First-principles data

Ag4SnSiS2Te4 (Cm); r2SCAN meta-GGA; calculated band gap Eg: 0.21 eV
Te2Se (#186), 2D sheet, 1-layer slab; HSE06+D3(BJ); calculated band gap Eg: 1.15 eV
Sc2Ni3Zn (P63/mmc); HSE06 hybrid DFT; calculated band gap Eg: 0.00 eV
VBaN3 (#63), (100) surface plane, thickness t = 8.5 Å; MS0; calculated band gap Eg: 0.00 eV
Ag3SiTe4 (#121), (100) surface plane, thickness t = 6.2 Å; HSE06 hybrid DFT; calculated band gap Eg: 0.00 eV
Ti6CSb2 (#225), (111) surface plane, thickness t = 14.3 Å; HSE06 hybrid DFT; calculated band gap Eg: 0.00 eV
Al5Rh6Ti (#65), (010) surface plane, thickness t = 19.0 Å; DFT (PBEsol); calculated band gap Eg: 0.00 eV
GaPtS (#4), (001) surface plane, thickness t = 8.4 Å; DFT-LDA; calculated band gap Eg: 0.00 eV
TaCaN2 (#166); HSE03+SOC; calculated band gap Eg: 0.00 eV
GaCo3Sc2 (#194), (10-10) surface plane, thickness t = 8.6 Å; DFT (PBEsol); calculated band gap Eg: 0.00 eV
BiSb3S3Te3 (#6), 2D sheet, thickness of 2 layers; rVV10; calculated band gap Eg: 0.34 eV
NiSe (nickel selenide) (#166), 2D sheet, thickness of 3 layers; HSE06+D3(BJ); calculated band gap Eg: 0.00 eV
GaCoTi2 (#123), (110) surface plane, thickness t = 7.8 Å; HSE06 hybrid DFT; calculated band gap Eg: 0.00 eV
InNiPtHf (#216), (110) surface plane, thickness t = 4.5 Å; HSE06 hybrid DFT; calculated band gap Eg: 0.00 eV
Zn4Au2Zr3, slab model of the (001) surface, approximately 14 Å in thickness, {10-11}-oriented in the parent hexagonal frame, magnesium in place of the outermost zinc; DFT (PBEsol); calculated band gap Eg: 0.00 eV
Ta3V2Mo3 (Immm), (010) surface, 11.2 Å film; HSE12s; calculated band gap Eg: 0.00 eV